Calculated properties

Task: estimate the r²SCAN+rVV10 result for the etch step (*O)3Si(OH) + HBr(g) → (*O)3SiBr + H2O(g) (HBr replacing OH) on α-cristobalite SiO2(101) with 4.9 ≡Si-OH per nm² (one OH per surface Si bearing it) (in-plane supercell area: 1.63 nm2).
Answer: length of the Si–Br bond formed in the reaction, in the product geometry 2.21 Å